DFT results

ωB97M-V/SMD//B3LYP-D4 with no outer waters run on aqueous [HfCl(OH)2(H2O)4]⁺ ion, pentagonal bipyramidal, singlet finished: Wiberg bond order from Hf to Cl = 0.66, lowest Wiberg bond order from Hf to hydroxide = 0.86, highest Wiberg bond order from Hf to hydroxide = 0.87, lowest Wiberg bond order from Hf to water = 0.30, highest Wiberg bond order from Hf to water = 0.38